Computed values

We ran WC on ScAlN₂ (space group P4/mmm, no. 123) (+1.6% equibiaxial strain in (110)) and found that its electron effective mass is 0.22 electron masses.

We ran AM05 on Pb2SSe (space group P-4m2) and found that its electron effective mass is 0.52 electron masses.